Computed values

1. Co₂Pd₃Ru [P3m1, trigonal]: DFT-LDA density of states within about 0.2 eV of the Fermi level 1.372 states/eV per atom, spin polarisation near the Fermi level -29.31 %, largest spin moment on one atom 1.841 μB
2. InMnPd₆ [P4/mmm, tetragonal]: DFT (PBEsol) density of states within about 0.2 eV of the Fermi level 0.865 states/eV per atom, spin polarisation near the Fermi level 1.28 %, largest spin moment on one atom 3.722 μB, magnetocrystalline anisotropy (positive for an easy axis) 0.001 meV/atom, magnetocrystalline anisotropy per volume (positive for an easy axis) 0.014 MJ/m³, orbital moment of the most magnetic element 0.013 μB
3. TiAgAl3 [P3m1], at 15 GPa: OFR2 density of states within about 0.2 eV of the Fermi level 0.556 states/eV per atom
4. TmMg3 [Pm-3m], on the lattice of TmIn3: DFT-LDA density of states within about 0.2 eV of the Fermi level 4.836 states/eV per atom, mean Fermi velocity 0.830 10⁵ m/s, spin polarisation near the Fermi level -84.05 %, largest spin moment on one atom 1.259 μB
5. Au₂InSb [P4/mmm, tetragonal], +1% uniaxial strain along [100]: HSEsol density of states within about 0.2 eV of the Fermi level 0.332 states/eV per atom, mean Fermi velocity 12.01 10⁵ m/s
6. Ga₅RhU [P4/mmm, tetragonal]: r2SCAN meta-GGA density of states within about 0.2 eV of the Fermi level 0.452 states/eV per atom
7. BiO₂Yb [R3̄m, rhombohedral]: SCAN density of states within about 0.2 eV of the Fermi level 0.277 states/eV per atom, mean Fermi velocity 5.408 10⁵ m/s
8. YScTi4Co2 [Pm], at 2.5 GPa: SOGGA11 (remark: doubtful: the average over energy may be far from the value at the Fermi level itself, and can even change the other way) density of states within about 0.2 eV of the Fermi level 1.278 states/eV per atom